Formula & Space group & Method & Result \\
\hline
TlCu$_2$TiF$_9$ & Cmm2 & DFT (r2SCAN) & crystal density 4.76 g/cm³; energy relative to competing phases 58 meV per atom; energy of cohesion 4.26 eV atom⁻¹ \\
BaSr$_2$Ag$_2$ & Cmmm & DFT (r2SCAN) & crystal density 4.55 g/cm³; energy of cohesion 2.49 eV atom⁻¹ \\
Cs$_5$Cd$_2$Tl$_{10}$ & Amm2 & r2SCAN+rVV10 & volume 38.4 Å3/atom \\
C15 CaIr$_2$ & Fd$\bar{3}$m & DFT (r2SCAN) & heat of formation -0.52 eV atom⁻¹ \\
barium ferroniobate & Fm$\bar{3}$m & DFT (r2SCAN) & crystal density 6.45 g/cm³; energy relative to competing phases -26 meV per atom; energy of cohesion 6.07 eV atom⁻¹ \\
Ni$_2$MnI$_2$ & P$\bar{3}$m1 & r2SCAN+rVV10 & volume 21.5 Å3/atom \\
ordered Mg$_{0.25}$Zn$_{0.75}$Se & P$\bar{4}$3m & an optimally tuned hybrid (PBE-based, with a spin-orbit correction) & theoretical difference between the minimum direct gap and the fundamental gap with the optimally tuned hybrid functional 0.00 eV \\
LaUSe$_2$ & R$\bar{3}$m & DFT (PBE) & magnetic moment 0.00 μ_B/atom \\